Computed values

[HSE06] fergusonite lutetium tantalate in C2/c: highest zone-centre vibration of the computed cell = 834.1 cm⁻¹
[PET-OMat-S (machine-learned potential)] LaLu2Ag in P4mm: highest zone-centre vibration of the computed cell = 106.6 cm⁻¹
[MACE-MPA-0+D3(BJ) (machine-learned potential)] Ga2Se3 (digallium triselenide) in Cmc21: highest zone-centre vibration of the computed cell = 260.3 cm⁻¹
[PBEsol] Cs2SnBr2Cl2I2 in Fmmm: highest zone-centre vibration of the computed cell = 271.6 cm⁻¹, energy of mixing from Cs2SnBr4I2 and Cs2SnCl4I2 in the I4/mmm structure = 2.496 meV/atom
[HSE06+D3] Te4AsP3Cl4 in P3m1: highest zone-centre vibration of the computed cell = 350.3 cm⁻¹